Compound, Space group, Functional, Electronic DOS in a window of about ±0.2 eV centered on the Fermi energy [states/eV per atom]
tetragonal ordered Hf₀.₅Ti₁.₅CN, P4/mmm, MN15-L, 0.271